First-principles data

A (001)-oriented surface of tetragonal GdRuSi (space group P4/nmm) was studied in RPBE, where its RPBE molecular adsorption energy of N2 equals -0.26 eV.
monoclinic S3Ti (space group P2_1/m) was studied in vdW-DF-cx, where its interlayer sliding barrier equals 2.22 meV Å⁻².
Within r²SCAN+rVV10, alpha-AuSe is found to have an exfoliation energy (E_exf) of 25.2 meV Å⁻² and a non-dispersion part of the exfoliation energy of 6.5 meV Å⁻².
Within PBEsol, Si: silicon with 2 B added and 3 Si removed, in charge state −2, structure f95c9c is found to have a ΔE vs. initial structure of -0.11 eV.
Within DFT-r2SCAN, tetragonal GePaPt3 (space group P4mm) (remark: the magnetic order is undecided) is found to have a largest site-resolved magnetic moment of 0.21 μB, a saturation magnetisation μ_0M_s of 0.03 T, an abs(P(EF)) of 7 % and a lowest energy among non-FM spin configurations, referenced to FM of 2 meV per magnetic atom.
orthorhombic Ga2SiTeZr2 (space group Cmcm) was studied in r²SCAN+rVV10, where its net magnetic moment μ equals 0.00 μ_B/atom.
Within DFT-PBEsol, PtTl (space group P6/mmm) (compare: structure) is found to have a volume V from the PBE functional revised for solids (PBEsol) of 21.42 Å³ per atom and a formation energy calculated with the PBEsol functional of -0.114 eV per atom.
A (210)-oriented surface of cubic AuBe2Ir (space group Fm-3m) was studied in DFT-PBE, where its γ_surf equals 1.60 J/m².